Simulation summary

Formula	Symmetry	Functional	Formation energy [eV/atom]
Sn2SiO4	Ima2	r2SCAN+rVV10	-2.06